{"formula": "Cu2B3PS4", "sg": "P1", "xc": "GGA-PBE", "mean atomic volume [Å^3/atom]": 13.8}
{"formula": "intermetallic Rh2CdPb2", "sg": "P4/mbm", "xc": "r²SCAN", "K0 [GPa]": 111}
{"formula": "KAuTe", "sg": "P-6m2", "xc": "r²SCAN", "formation enthalpy [eV/atom]": -0.76}
{"formula": "magnesium nickel oxide Mg3Ni4O8", "sg": "R-3m", "xc": "r²SCAN", "formation enthalpy [eV/atom]": -1.87}
{"formula": "Lu2Mn3FeB4", "sg": "P42/mcm", "xc": "r²SCAN", "net spin moment [Bohr magnetons per atom]": 0.00}
{"formula": "calcium lanthanum zirconium oxide CaLa2ZrO6", "sg": "P21/c", "xc": "r²SCAN", "net spin moment [Bohr magnetons per atom]": 0.00}
{"formula": "brannerite-type ThTi2O6", "xc": "r²SCAN", "crystal density [g/cm3]": 6.07, "energy above the lowest-energy combination of other phases [meV/atom]": 0, "atomisation energy per atom [eV/atom]": 7.21, "measured": "density = 6.13 g/cm³ (synthetic, calcined hydroxides, X-ray diffraction)"}
{"formula": "LuSF", "sg": "P4/nmm", "xc": "r²SCAN", "formation enthalpy [eV/atom]": -3.23}